Within r2SCAN, recoil-free γ-ray resonance absorption by antimony-121 in Zr3TiSb2P2 (space group P3m1) is found to have a site-averaged isomer shift δIS (rel. to InSb) of 1.18 mm/s.

Within r2SCAN+rVV10, Sr3Bi2 (tristrontium dibismuthide) (space group R-3c) is found to have a nearest-neighbour bond length d(Sr–Bi) of 3.30 Å.

Ti2Ta4C3P3 (space group C2/c) was studied in r2SCAN, where its product of resistivity and electron mean free path along the least favourable axis equals 20.0 ×10⁻¹⁶ Ω m².

Within r2SCAN, Y3Mg2Au3 (space group P6_3/mcm) is found to have a volume-normalized absorption cross section of a small nanosphere in water (400–700 nm) of 25 μm²/μm³ and a volume-normalized absorption cross section of a small nanosphere in water (700–1350 nm) of 5.2 μm²/μm³.